Calculated properties

## Ba6SrCa5Mg4 [C2/m]
PET-MAD-S 1.6 (machine-learned potential) results
G$_H$: 9.38 GPa
Hill Young's modulus E$_H$: 22.79 GPa
maximum zone-centre vibrational frequency of the computational cell: 166.7 cm^-1
ΔE$_{mix}$ vs. Immm Ba$_3$Sr$_3$Mg$_2$ and Immm Ba$_3$Ca$_3$Mg$_2$: 1.845 meV per atom
Poisson's ratio (Voigt–Reuss–Hill average): 0.215
polycrystalline longitudinal sound velocity: 3.076 km/s

## (100) BaMg$_5$Pt$_2$ surface [No. 71], slab thickness = 10.8 Å
HISS results
calculated energy gap: 0.00 eV

## (100) Ag$_2$BGaS$_4$ surface [No. 82], slab thickness = 8.2 Å
r2SCAN+rVV10 results
VBM depth below vacuum: 6.00 eV

## (110) GaNi$_2$SbZr$_2$ surface [No. 122], slab thickness = 10.5 Å
TASK results
VBM depth below vacuum: 3.46 eV

## Ir$_3$Zn [No. 139], Zn-site Ag (AgZn), 1-in-8 replacement
PBEsol results
density of electronic states g(E) within roughly 0.4 eV on either side of the Fermi level: 0.666 states/eV per atom

## AlGa$_5$P$_3$Sb$_3$ [No. 25], neutral Al-on-P antisite (AlP) (site 3 of 3), 24-atom supercell, referenced to the pure elements
r²SCAN results
E$_f$: 3.14 eV

## (100) F$_4$NbOTl surface [No. 5], slab thickness = 9.3 Å
HISS results
VBM depth below vacuum: 9.24 eV

## Mn2CoAl [F-43m], Zr substituting for Mn (next to 4 Co and 4 Mn), 1 in 16
r²SCAN results
total magnetic moment per cell: 61 μB
maximum local spin moment: 3.734 μB

## BiCuSeTe [No. 166]
TM results
average electron effective mass: 0.09 mₑ

## Br$_4$ClInK$_4$ [No. 87]
vdW-DF2 results
hole effective mass (harmonic mean over directions): 1.302 mₑ

## (110) silver metaborate surface [No. 122], slab thickness = 8.2 Å
TASK results
VBM depth below vacuum: 5.52 eV

## HfO$_8$Ta$_2$Ti [No. 8], neutral Ta vacancy (VTa) (site 1 of 2), calculated in a cell of 36 atoms
HSE06 results
density of electronic states g(E) within roughly 0.4 eV on either side of the Fermi level: 0.098 states/eV per atom